We ran PBEsol ΔSCF on r²SCAN+rVV10 geometries on a C atom (in C4H8O; bonded to H, O and C, and to O of the surface) of reacted butanal (turned into C4H9O2 (with OH from the slab, on Si)) on α-cristobalite SiO2(101) with 4.9 single silanols per nm² (coverage 0.61 per nm²) (remark: its lab check passed, but had no case like this; other products may be lower) and found that its BE(C 1s) relative to E_vac of the surface prior to adsorption (single-line experimental calibration) is 293.54 eV.